First-principles data

GdBeC2 (P42/mbc)
functional: r²SCAN
energy of formation: -0.2 eV per atom

Sc2Ge5 (Cmmm)
functional: r²SCAN
energy of formation: -0.3 eV per atom

Zr3Ge2 (P4/mbm)
functional: r²SCAN
energy of formation: -0.9 eV per atom

RhMo2Te4 (P-1)
functional: r²SCAN+rVV10
energy of formation: -0.3 eV per atom

KCN (Cc)
functional: r²SCAN
energy of formation: -0.4 eV per atom
experiment: KCN (Fm-3m): formation enthalpy -113 kJ/mol (298 K)

C15 NbCo2 (Fd-3m)
functional: r²SCAN
energy of formation: -0.1 eV per atom
experiment: formation enthalpy -13.7 kcal/mol (298 K)

Ag2InAlO4 (P3)
functional: r²SCAN
energy of formation: -1.7 eV per atom

TaMo4C (P4mm)
functional: r²SCAN
energy of formation: -0.2 eV per atom